Computed values

HSE06 ΔSCF on r2SCAN+rVV10 geometries run on bare (0001) surface of α-Al₂O₃, surface Al atom (bonded to 3 O, and to N of the adsorbate; 0.3 Å above the adsorbate-free surface's top heavy atom; one of 2 alike) beside reacted ZrCp(NMe2)3 (split into C6H18N3Zr (on Al and O) and C5H5 (on Al)), adsorbed at an areal density of 0.73/nm² (remark: its lab check passed, but had no case like this; its calibration, in a metal, may not carry over; other products may be lower) finished: core-level Al 2p3/2 binding energy (from the vacuum level of the adsorbate-free surface, calibrated to one measured line) = 78.12 eV